{"compound": "solid C3H9B3Cl9N3Si3 (SMILES Cl[Si](Cl)(Cl)CB1NB(C[Si](Cl)(Cl)Cl)NB(C[Si](Cl)(Cl)Cl)N1)", "system": "crystal of discrete molecules packed in R3c, 2 f.u. in the primitive cell", "method": "rev-vdW-DF2", "remark": "this method missed its lab check on differences between like compounds", "ΔZPE of sublimation [kJ/mol]": -2.4}
{"compound": "substitutional W on the Ni site of the Σ9(221)[1-10] symmetric tilt grain boundary in CsCl-type NiAl", "system": "4.06 solutes per nm² of boundary", "method": "r2SCAN + Landauer transport", "remark": "this method missed its lab check on pure metals' clean boundaries; a lower structure may exist; may not be converged", "additional specific resistance due to the solute [fΩ m²]": 0.26, "ASR (area-specific resistance) [fΩ m²]": 1.37, "mean reflection coefficient for electrons [%]": 59.2, "Landauer conductance per unit cross-sectional area [×10¹⁵ S/m²]": 0.4315}
{"compound": "transfer of one hydrogen atom from adsorbed Mo(NH2)(PF3)2 to the Mo/N-terminated β-Mo2N(001) surface to leave adsorbed Mo(NH)(PF3)2", "method": "harmonic transition-state theory on r2SCAN+rVV10//rev-vdW-DF2", "remark": "the same calculation in rev-vdW-DF2 missed its lab check on barriers", "log10 of the rate constant of the forward reaction in s⁻¹ at 200 °C": 1.7, "log10 of the rate constant of the forward reaction in s⁻¹ at 300 °C": 3.9, "log10 of the rate constant of the forward reaction in s⁻¹ at 400 °C": 5.4, "log10 of the backward rate constant in site⁻¹ s⁻¹ at 300 °C and unit coverages": 2.7}
{"compound": "amorphous indium gallium zinc oxide with an atomic ratio of In:Ga:Zn = 1:2:1", "system": "O atom (bonded to 1 In, 2 Ga and 1 Zn; 2.98 Å from the defect) at interstitial H (charge -1; as H on metal; nearest metals Ga at 1.5 Å, Zn at 2.3 Å, Ga at 3.1 Å, Ga at 3.2 Å and Ga at 3.2 Å)", "method": "r²SCAN", "remark": "not checked against measurements; a learned potential made the glass; usually not the lowest form at this charge; without the cell's charged background, about 0.2 eV higher per unit of positive charge; with the core hole its sign may differ", "initial-state chemical shift of the O 1s binding energy from its mean in the defect-free film [eV]": -0.31, "O 1s binding energy shift without final-state effects, relative to the same atom in the absence of the defect [eV]": -0.13}
{"compound": "lone Fe ad-atom on Nb(110)", "method": "PBEsol", "remark": "the same calculation in r2SCAN+rVV10 missed its lab check on metal adatoms; functionals disagree on its spin", "E_b of the adatom relative to the free atom (negative = bound) [eV]": -4.589}
{"compound": "4H-silicon carbide", "space_group": "P63mc, #186", "system": "phosphorus replacing carbon next to the hydrogen interstitial, C k-site, spin moment 1 μB at q = +1, 0 μB at q = 0, not the ground-state structure at q = +1 but a metastable one", "method": "HISS", "remark": "one charge is never the lowest (negative U); such barriers missed their lab check, and real ones can be far lower", "classical barrier to electron trapping by the defect in charge state +1, from configuration-coordinate curves [eV]": 1.28, "electron capture barrier from Marcus theory (initial charge state +1) [eV]": 1.83, "classical activation energy for hole capture at charge 0, from the CC diagram [eV]": 0.00, "E_b (Marcus), hole capture, q = 0 [eV]": 0.00}
{"compound": "argutite (germanium dioxide)", "system": "technetium replacing germanium, charge +2, spin 1/2, about D2h symmetry, nucleus: Tc with 6 O at 1.88 Å, part of the defect and with the most spin", "method": "HSE06", "net unpaired spin inside the atomic Voronoi polyhedron [electrons]": 0.846, "s-orbital spin population in the atom's PAW sphere [electrons]": 0.006, "local p-channel spin population (PAW-sphere projection) [electrons]": 0.004, "d contribution to the site's PAW-sphere spin magnetisation [electrons]": 0.829, "f-orbital spin population in the atom's PAW sphere [electrons]": 0.002}
{"compound": "amorphous In-Ga-O with In:Ga = 1:5", "system": "Ga atom (bonded to 4 O at 1.80 to 1.90 Å), quenched sample no. 6, free of defects", "method": "r²SCAN", "remark": "such values missed their lab check; a learned potential made the glass; the sign means little, as η is near 1", "⁷¹Ga quadrupolar coupling constant C_Q [MHz]": -19.1, "electric field gradient asymmetry parameter": 0.92}
{"compound": "atomic F adlayer on the Si/Ti-terminated TiSi(210) surface", "system": "axes b < c < a, 5.1 F atoms/nm²", "method": "rev-vdW-DF2", "remark": "this method missed its lab check on pure metals", "layer adsorption energy per F atom, referenced to HF(g) minus ½ H2(g), exothermic negative [eV]": -1.28}
{"compound": "a single Ti adatom on bare NiSi(010), in the setting Pnma, whose b is the shortest axis", "method": "r2SCAN+rVV10", "remark": "the thin slab distorts; the surface is metastable, as it has a lower form", "shortest interatomic distance to Ni at the top of the lowest hopping barrier [Å]": 2.28, "perpendicular height at the transition state for the most favourable hop, referenced to the clean surface's highest atom [Å]": 0.31, "Bader charge at the saddle point for the most favorable hop [e]": 1.30, "absolute Hirshfeld spin moment of the adatom at the saddle point of the easiest hop [Bohr magnetons]": 0.00}
{"compound": "bond-breaking step CH3CH(CH3)OH* → CH3CH(CH2)OH* + hydrogen adatom on molybdenum (110) with a preadsorbed PF3 density of 3.6 nm⁻²", "system": "A = 1.12 nm²", "method": "RPBE//rev-vdW-DF2", "activation barrier relative to the adsorbed reactant [eV]": 0.95, "coverage-induced shift of the transition-state energy from its clean-surface value, both relative to the gas phase [eV]": -0.10}
{"compound": "H2O2(ads) on Ir(111) (1.9 CH3C5H4/nm² preadsorbed)", "system": "A = 1.61 nm²", "method": "RPBE//rev-vdW-DF2", "remark": "the same calculation in rev-vdW-DF2 missed its lab check on clean surfaces", "surface binding energy of the adsorbate, E_b (negative if bound) [eV]": 0.01}
{"compound": "(100)-oriented Si slab with a 2×1 reconstruction and every dimer atom singly terminated by F", "system": "one impact of a neutral 5 eV H atom, normal incidence at 0 K, aimed 0.1 Å off the highest Si, the path missing an F 1.5 Å above the top by 0.59 Å and a top-level Si by 0.10 Å, when the force on the projectile is largest", "method": "r2SCAN+rVV10 on r2SCAN geometries", "remark": "not checked against measurements; one trajectory, not a mean", "potential energy relative to the slab at rest and the projectile at infinity [eV]": 3.24}
{"compound": "wurtzite AlN", "space_group": "P63mc", "system": "interstitial Co, charge +1, 2 unpaired electrons, no free-carrier scattering, 1e20 defects/cm³, 300 K, relaxation-time approximation", "method": "r2SCAN + T-matrix and Boltzmann transport", "remark": "this method missed its lab check on dopants that give free carriers; the defect's scattering is probably a little low; leaves out scattering by the defect's spin or reorientation", "frequency below which phonons carry 50% of the heat [THz]": 3.3, "phonon mean free path (MFP) at which cumulative κ reaches 50% of the total [nm]": 420}
{"compound": "bare m-HfO2(001) surface", "system": "surface Hf atom (bonded to 4 O, and to Cl of the adsorbate; 0.9 Å below the adsorbate-free surface's top heavy atom) beside intact adsorbed SiMe3Cl, adsorbed at a surface density of 0.95 × 10¹⁴ per cm²", "method": "r2SCAN ΔSCF on r2SCAN+rVV10 geometries", "remark": "its lab check passed, but had no case like this; the surface is metastable, as it has a lower form; its calibration, in a metal, may not carry over; at best metastable, as a reacted form is lower; a bond of the surface opens; less sure for a transition metal in a compound", "Hf 4f7/2 binding energy (referenced to the vacuum level of the adsorbate-free surface, calibrated to one measured line) [eV]": 22.38}
{"compound": "amorphous In-Zn-O with In:Zn = 5:1", "system": "O atom (neighbours In at 2.15 Å (which has 5 O), In at 2.24 Å (6 O), In at 2.37 Å (4 O), In at 2.45 Å (6 O); 3.46 Å from the defect) at an O vacancy holding one H (charge -1; as H on metal; the missing O was bonded to 3 In; nearest metals In at 1.7 Å, In at 1.9 Å, In at 2.3 Å, Zn at 3.0 Å and In at 3.8 Å)", "method": "HSE06 ΔSCF on r2SCAN geometries", "remark": "not checked against measurements; a learned potential made the glass; it may ionize in a larger cell; metals trap two of the electrons, and in HSE06 such forms are almost never as stable as charge +1; without the cell's charged background, about 0.2 eV higher per unit of positive charge", "XPS chemical shift ΔE_b of the O 1s level relative to its mean in the defect-free film [eV]": -0.38}
{"compound": "cubic Y2O3", "space_group": "Ia-3", "system": "Ca on Y's site next to Si on Y's site, charge 0, C1 symmetry, local vibrational mode: the highest of 4, mainly a stretch of O-Si", "method": "PBEsol at r2SCAN's lattice", "remark": "its lab check passed, but had no case like this", "mode frequency (harmonic) [cm-1]": 779}
{"compound": "SiO2(101) (α-cristobalite, OSiMe3: 2.4 nm⁻², OH: 2.4 nm⁻²)", "system": "C atom (in a molecule with no bond to the surface; bonded to 2 H, N and C) of intact adsorbed (3-aminopropyl)triethoxysilane, adsorbed at a surface density of 0.61 × 10¹⁴ per cm²", "method": "r2SCAN on r2SCAN+rVV10 geometries", "remark": "one of several forms of this termination", "Bader charge on C in the ground state [e]": 0.39, "Q_Bader of C (final state, incl. core-hole charge) [e]": -0.73, "Bader electrons gained by the adsorbate upon core-hole creation (overestimates the charge transfer)": 0.09}
{"compound": "gaseous MeSO3H", "system": "name: methanesulfonic acid", "method": "G0W0@ωB97X-D3(BJ)//ωB97X-D3(BJ)", "remark": "not checked against measurements", "binding energy of the occupied level numbered 11 from the HOMO, degenerate sets counted once [eV]": 21.7, "binding energy of the occupied level numbered 12 from the HOMO, degenerate sets counted once [eV]": 25.4, "binding energy of the occupied level numbered 13 from the HOMO, degenerate sets counted once [eV]": 31.8, "binding energy of the occupied level numbered 14 from the HOMO, degenerate sets counted once [eV]": 32.8, "binding energy of the occupied level numbered 15 from the HOMO, degenerate sets counted once [eV]": 35.6}
{"compound": "zinc blende ZnO co-doped with 8.33% Li and 8.33% Al on the cation sites", "system": "stress-free, Zn40Li4Al4O48 SQS supercell, one configuration", "method": "r²SCAN", "remark": "not checked against measurements", "lattice parameter a [Å]": 4.517}
{"compound": "hexagonal lanthanum oxide", "space_group": "P-3m1, #164", "system": "germanium replacing lanthanum next to the hydrogen interstitial, net charge +2 e", "method": "r²SCAN", "remark": "such values missed their lab check, which had only other elements", "La 3d binding energy shift relative to defect-free bulk in the initial-state approximation (single atom 3.2 Å from the defect centre) [eV]": 0.40, "La 3d binding energy shift relative to defect-free bulk in the initial-state approximation (single atom 3.3 Å from the defect centre) [eV]": 0.41, "La 3d binding energy shift relative to defect-free bulk in the initial-state approximation (single atom 3.5 Å from the defect centre) [eV]": 0.26, "La 3d binding energy shift relative to defect-free bulk in the initial-state approximation (single atom 3.6 Å from the defect centre) [eV]": 0.22, "La 3d binding energy shift relative to defect-free bulk in the initial-state approximation (single atom 4.0 Å from the defect centre) [eV]": 0.31, "La 3d binding energy shift relative to defect-free bulk in the initial-state approximation (single atom 4.6 Å from the defect centre) [eV]": 0.32}
{"compound": "a single Mo adatom on two layers of pseudomorphic Zn on Cu(100)", "method": "r2SCAN+rVV10", "remark": "not checked against measurements; the search for paths was incomplete; a lower site may have been missed; the adatom is metastable, as it's lower once it enters or rearranges the surface; it may sink or react before it hops; a saddle lies slightly off the traced path; the adatom is partly embedded, or the surface buckles under it; probably depends on the cell's size; functionals disagree on its spin; the added element's arrangement is assumed", "lowest hopping diffusion barrier [eV]": 0.195, "second-lowest directional hopping barrier for surface diffusion [eV]": 0.352, "surface exchange barrier [eV]": 0.099}
{"compound": "F-substituted R3m InGaZnO4 (O-site fraction 1%, dopant density 4.9×10²⁰ cm⁻³)", "system": "Ga and Zn in separate layers, periodic neutral dopants, site beside 1 Ga and 3 Zn, undoped r2SCAN lattice, site symmetry 3m, no SOC", "method": "LAK on r2SCAN geometries", "remark": "not checked against measurements; another form is close in energy, and other methods may prefer it", "Fermi energy measured from the bottom of the conduction band [eV]": 0.757}
{"compound": "Zr dissolved interstitially in a-SiCN:H with 39% H", "system": "charge state +1, E_F at midgap, averaged over the lowest-energy site of each cell", "method": "PBEsol on r2SCAN geometries", "remark": "not checked against measurements; the glass is a bond-switching model; this method may prefer other sites", "solution energy with bulk zirconium as the reference state [eV]": 0.94, "formation energy with μ_Zr set to the energy of an isolated Zr atom [eV]": -5.85}